Computed values

| Crystal | Symmetry | Method | Theoretical band gap [eV] |
|---|---|---|---|
| Rb3MnO4 | I-42m | DD-RSH-CAM | 6.2 |